Calculated properties

When substitutional hafnium on the niobium site (Hf_Nb) in ζ-niobium pentoxide is calculated with DD-RSH-CAM (remark: spin-orbit coupling matters here, and is left out; less sure for a partly filled d or f shell; a charge may not be stable; this method missed its lab check), the transition level above valence band (+1/0) is 1.56 eV and the transition level below conduction band (+1/0) is 3.26 eV. When substitutional titanium on the aluminum site next to interstitial hydrogen (Ti_Al–H_i) in wurtzite aluminum nitride (overall spin moment 1 μB when the defect charge is +1, 0 μB when it is 0, metastable arrangement when it is 0) is calculated with HISS (remark: one charge is never the lowest (negative U); a lower electronic state was found; this method missed its lab check), the transition level above valence band (+1/0) is 5.33 eV and the transition level below conduction band (+1/0) is 1.29 eV. When substitutional fluorine on the oxygen site (F_O) in theta-alumina (oxygen site having 3 aluminum neighbours, mean distance 1.79 Å, excess of spin-up over spin-down worth 1 μB at charge 0 and 0 μB at charge -1, charge -1 relaxed to a metastable form) is calculated with DD-r2SCAN (remark: one charge is never the lowest (negative U)), the transition level above valence band (0/-1) is 7.22 eV and the transition level below conduction band (0/-1) is 1.43 eV. We ran r2SCAN with HSE06 band edges on interstitial gold (Au_i) in β-molybdenum disilicide (P6222) (remark: an unsure finite-size correction; a lower state may be missing; spin-orbit coupling matters here, and is left out; less sure for a partly filled d or f shell; a charge may not be stable; this method missed its lab check) and found that its transition level above valence band (+1/-1) is 0.46 eV and its transition level below conduction band (+1/-1) is 0.08 eV. When interstitial ruthenium (Ru_i) in Ga3AlP4 (P-43m) (ordered alloy) is calculated with DD-RSH-CAM (remark: a lower state may be missing; less sure for a partly filled d or f shell; this method missed its lab check), the transition level above valence band (+2/+1) is 0.59 eV, the transition level below conduction band (+2/+1) is 1.78 eV, the transition level above valence band (+1/0) is 1.06 eV and the transition level below conduction band (+1/0) is 1.32 eV. We ran HSE06 on vanadium (V, which isn't a vacancy) on Ga's site in zinc-blende GaSb (F-43m) (net spin 2 μB at charge 0 and 3 μB at charge -1) and found that its transition level above valence band (0/-1) is 0.51 eV and its transition level below conduction band (0/-1) is 0.26 eV. We ran HISS on Li on Zn's site next to N on O's site in InGaZnO4 (P2/m) (with its cations ordered, on the O site with 2 Ga + 2 Zn neighbours at a mean 2.03 Å, net spin 1 μB at charge -1 and 0 μB at charge -2) (remark: the pair isn't bound at some charges; this method missed its lab check) and found that its transition level above valence band (-1/-2) is 3.60 eV and its transition level below conduction band (-1/-2) is 0.44 eV. When interstitial nitrogen (N_i) in zircon-type ZrSiO4 is calculated with r2SCAN with HSE06 band edges (remark: a lower state may be missing; the host's gap may be too narrow), the transition level above valence band (0/-1) is 2.94 eV and the transition level below conduction band (0/-1) is 3.51 eV.